DFT results

* Si<sub>0.5</sub>Ge<sub>0.5</sub>(100)-2×1 with 1 ML of Cl (one on every dimer atom), surface Cl atom (bonded to Ge, and to Mg of the adsorbate; 0.2 Å below the adsorbate-free surface's top heavy atom) beside reacted MgCp2 (turned into C10H10ClMg (with Cl from the slab, on Cl and Si)), coverage 0.82 per nm²: HSE06 ΔSCF on r2SCAN+rVV10 geometries (remark: its lab check passed, but had no case like this; one random arrangement of the alloy; other products may be lower) Cl 2p3/2 BE (vs. E<sub>vac</sub> of the adsorbate-free surface, one-point calibration to experiment) 204.73 eV
* In-Ga-O in the amorphous phase (In:Ga at. ratio 2:1), O atom (neighbours Ga at 1.89 Å (which has 4 O), Ga at 1.89 Å (4 O), In at 2.27 Å (5 O), In at 2.47 Å (6 O)), defect-free, quenched sample 1, 1 eV broadening, energy scale calibrated to ZnO's measured peak: LAK with a full core hole on r2SCAN geometries (remark: such values missed their lab check; a learned potential made the glass) E<sub>onset</sub> (O K-edge, σ = 0.25 Mb) 532.75 eV, intensity-weighted mean energy of the O K-edge absorption (528–548 eV) 538.12 eV, location of the 1st of 4 maxima in the O K-edge absorption cross-section 534.5 eV, energy of the 2nd of 4 maxima in the oxygen K-edge X-ray absorption spectrum 536.7 eV, O K-edge absorption peak energy (3rd of 4 peaks) 539.2 eV, location of the 4th of 4 maxima in the O K-edge absorption cross-section 544.5 eV
* aqueous cleavage of the Si-C bond of SiF3-C≡CH (a cluster model of a low-k film, as made or after a plasma) by OH⁻, 3 further explicit waters, etchant at 1 mol/L, associative path: B3LYP-D4/C-PCM (remark: this method missed its lab check) Gibbs free energy increase at 25 °C between the two points that define the ωB97M-V barrier 104.4 kJ mol⁻¹
* alpha-quartz GeO<sub>2</sub>, (Si<sub>Ge</sub> + Al<sub>Ge</sub>) complex, charge 0, spin 1/2, about C1 symmetry, nucleus: O with 1 Ge at 1.82 Å and 1 Al at 1.87 Å, with the most spin: r2SCAN on HSE06 geometries (remark: HSE06, which gave the structure, may spread the hole too far; in a test radical the isotropic part was over 25% off the all-electron value) isotropic ¹⁷O hyperfine constant A<sub>iso</sub> -79.5 MHz, anisotropic part b of the ¹⁷O hyperfine interaction (A∥ = a<sub>iso</sub> + 2b) -103 MHz
* GaP, Hf<sub>Ga</sub>, net spin 0 μB at charge +1 and 1 μB at charge 0: HISS (remark: such values missed their lab check) relaxation energy in charge state +1, from the equilibrium geometry of charge state 0 0.10 eV, Huang–Rhys S of the final charge state +1 after a vertical transition at the geometry of charge state 0 3.9, effective mode energy in charge state +1, one-dimensional +1/0 configuration coordinate 23 meV, relaxation energy in charge state 0, from the equilibrium geometry of charge state +1 0.10 eV, Huang–Rhys S of the final charge state 0 after a vertical transition at the geometry of charge state +1 3.8, effective mode energy in charge state 0, one-dimensional +1/0 configuration coordinate 23 meV
* hydroxylated (-111) surface of monoclinic HfO<sub>2</sub> with 2.3 terminal and 2.3 bridging OH groups per nm², C atom (bonded to 3 C and Ru; one of 3 alike) of intact adsorbed (2,4-dimethylpentadienyl)(ethylcyclopentadienyl)ruthenium, coverage 0.76 per nm²: r2SCAN ΔSCF on r2SCAN+rVV10 geometries (remark: not checked against measurements) core-level C 1s binding-energy shift (relative to C bonded to 3 C and Ru in gaseous Ru(EtCp)(dmpd), a mean over 3 such atoms) 0.01 eV, initial-state part of the C 1s shift (relative to C bonded to 3 C and Ru in gaseous Ru(EtCp)(dmpd), a mean over 3 such atoms) 0.82 eV, final-state (screening) part of the C 1s shift (relative to C bonded to 3 C and Ru in gaseous Ru(EtCp)(dmpd), a mean over 3 such atoms) -0.81 eV
* one calcium atom on free-standing monolayer 1H-MoSe<sub>2</sub> with a vacancy of one molybdenum and three of its selenium neighbours (cut from the upper face): RPBE on r2SCAN+rVV10 geometries (remark: the same calculation in r2SCAN+rVV10 missed its lab check) binding strength at the deepest site, measured from the isolated atom (positive if bound) 3.32 eV, ΔE at the most stable site, relative to an adatom on the defect-free sheet -2.88 eV
* Ga-Zn-O in the amorphous phase (Ga:Zn at. ratio 1:1), H atom (neighbours Ga at 1.63 Å (which has 3 O), Ga at 2.03 Å (3 O); nearest O at 2.85 and 2.93 Å) at an O vacancy holding one H (charge 0; as H on metal; the missing O was bonded to 3 Ga; nearest metals Ga at 1.9 Å, Ga at 2.0 Å, Ga at 2.4 Å, Zn at 2.9 Å and Zn at 3.4 Å): LAK on r2SCAN geometries (remark: not checked against measurements; a learned potential made the glass; it may ionize in a larger cell; this form is never the stable one in HSE06) Fermi contact term of the ¹H hyperfine interaction -57.5 MHz, ¹H A-tensor principal value (smallest by absolute value) -24.8 MHz, principal ¹H hyperfine coupling constant of intermediate magnitude -73.7 MHz, ¹H HFCC (largest-magnitude principal component) -74.0 MHz
* diamond-cubic Ge (space group Fd-3m), P on Ge's site next to S on Ge's site, in its lowest form at each charge: DFT (r2SCAN) lowest principal value of the elastic dipole tensor for q = +1, E<sub>F</sub> = E<sub>VBM</sub> (positive = expansive) -5.2 eV, median eigenvalue of P<sub>ij</sub> for q = +1 and E<sub>F</sub> = E<sub>v</sub> (positive = lattice expansion) -5.2 eV, most positive principal value of the elastic dipole tensor for charge state +1, Fermi level pinned at the VBM (positive for an expansive defect) 12.5 eV
* MgO, Cr<sub>Mg</sub>, net spin 3 μB at charge +1 and 4 μB at charge 0: HISS (remark: such values missed their lab check) emission FWHM at 0 K for hole capture in charge state 0 0.80 eV
* non-crystalline In–Ga–Zn oxide with [In]:[Ga]:[Zn] = 5:1:6, Zn atom (bonded to 4 O; 3.88 Å from the defect) at an O vacancy (charge 0; the missing O was bonded to 2 In and 2 Zn; nearest metals In at 1.7 Å, Zn at 1.7 Å, In at 2.4 Å, Zn at 2.7 Å and Zn at 3.1 Å): DFT (r2SCAN) (remark: not checked against measurements; a learned potential made the glass; with the core hole its sign may differ) initial-state Zn 1s core-level binding energy shift relative to the Zn average in the defect-free film 0.08 eV, Zn 1s binding energy shift without final-state effects, relative to the same atom in the absence of the defect -0.14 eV
* threefold-coordinated Ge (three Ge neighbours) with added NH<sub>2</sub>, close to the interface of GeO<sub>2</sub> on Ge(001), 0.8 Å into the Ge from interface 1: DFT (r2SCAN) (remark: one site in one model; the site was built around H, so may be tight; a lower structure may be missing; not checked against measurements) energy released on binding a free NH<sub>2</sub> radical (positive if bound), charge 0 throughout 2.69 eV, ΔE<sub>b</sub> (positive if bound) relative to a free NH<sub>2</sub> radical for E<sub>F</sub> = E<sub>VBM</sub>(Ge) 2.55 eV, E<sub>b</sub> relative to an isolated NH<sub>2</sub> radical (positive if bound), E<sub>F</sub> at midgap of Ge 2.42 eV, NH<sub>2</sub> binding energy vs. the free radical, positive when bound, E<sub>F</sub> at the Ge CBM 2.29 eV
* zircon-type ZrSiO<sub>4</sub>, (N<sub>O</sub> + N<sub>O</sub>) complex, charge -1, spin 1/2, about C1 symmetry, nucleus: Zr with 7 O at 2.13 to 2.30 Å and 1 N at 2.16 Å, 2.16 Å from the atom with the most spin: hybrid DFT (HSE06) (remark: this charge is never the stable one; the isotropic part is numerically unsure by about 3 MHz; the isotropic part lacks core polarization) smallest-magnitude principal value of the ⁹¹Zr hyperfine tensor 12.2 MHz, ⁹¹Zr principal hyperfine coupling constant of intermediate magnitude 15.0 MHz, ⁹¹Zr hyperfine interaction tensor eigenvalue of greatest magnitude 16.1 MHz
* CHC* decomposition to CH* + C* on Mo/Si-terminated MoSi<sub>2</sub> (110) of the tetragonal polymorph: rev-vdW-DF2 (remark: this method missed its lab check) E<sub>TS</sub> − E<sub>IS</sub>, with the adsorbed reactant as initial state 1.16 eV
* gas-phase reaction MoH2Cp2 + cyclo[CH2SiH2CH2SiH2] → MoH(CH2SiH2CH2SiH3)Cp2, second reactant: a molecular model of a carbosilane ring of two Si; surface modeled: a low-k organosilicate: r2SCAN-D4//ωB97X-D3(BJ) (remark: not checked against measurements) 298 K activation enthalpy for the singlet channel measured from the separated-reactant asymptote 230.9 kJ mol⁻¹
* Ge at the Rh/SiO<sub>2</sub> coincidence phase boundary, (111) plane of Rh against the O-terminated (0001) plane of α-quartz SiO<sub>2</sub>, one solute atom per 0.81 nm², matched at 13:4 surface cells, rotated by 13.9°, SiO2 strained by -1.5% and -1.5%: DFT (r2SCAN) (remark: not checked against measurements; an idealized interface, with no sites tried inside the SiO2; may depend strongly on the coverage) ΔE<sub>seg</sub> for the most stable segregation site, bulk Rh substitutional reference (negative = attractive) -0.90 eV